First-principles data

DFT-r2SCAN run on MoCoZn (I4mm) finished: principal EFG component Vzz at the Mo site = 4.48 ×10²¹ V/m², η of the EFG at Mo = 0.02, Mo NQCC (absolute value) = 2.38 MHz, highest ν_NQR(Mo) = 0.714 MHz, principal EFG component Vzz at the Co site = 1.30 ×10²¹ V/m², η of the EFG at Co = 0.43
DFT-r2SCAN run on Sr8ZnAl2 (C2/m) finished: bulk modulus = 18 GPa
r²SCAN+rVV10 run on Cd2BrCl3 (Pm) finished: minimum Cd–Cl interatomic distance = 2.64 Å, minimum Cd–Br interatomic distance = 2.75 Å
r²SCAN+U+rVV10 shifted to the HSE06 gap run on NaCaVCl6 (P-31c) finished: ordinary refractive index at 589 nm = 1.80, n (E ∥ c, λ = 589 nm) = 1.78
r²SCAN+U run on cebaite Ba3Ce2(CO3)5F2 finished: spacing between the uppermost valence band and the next one of like spin = 0.00 eV, splitting between the highest spin-up and highest spin-down valence states = 1.75 eV
r²SCAN shifted to the HSE06 gap run on Na2LiAlAs2 (Cmce) finished: refractive index along the a axis at 589 nm = 3.19, refractive index at 589 nm for light polarized along b = 2.95, n (E ∥ c, λ = 589 nm) = 3.13
r²SCAN+rVV10 run on CuPd2F6 (C2/c) finished: m*_DOS (electrons) = 14 m₀, effective density of states in the conduction band at room temperature = 1.4e+21 per cm³, gap to the next-higher conduction band in the same spin channel = 0.46 eV, effective mass (holes) = 5.1 m₀, density of states effective mass of holes = 5.4 m₀, Nv at room temperature = 3.1e+20 per cm³
DFT-r2SCAN run on Mn4Co8GaSi3 (R-3m) finished: logarithmic derivative of the magnetic moment with respect to volume = 0.37, bulk modulus (K) = 226 GPa